r2SCAN+D3(BJ) gives Ga3Hg3I3SeTe2 (P31m) a lowest ω_opt(Γ) (< 0 if imaginary) of 28.14 1/cm.
hybrid DFT (HSE06) predicts that CoFe2 (I4/mmm) (16 GPa) has a lowest ω_opt(Γ) (< 0 if imaginary) of 278.1 1/cm.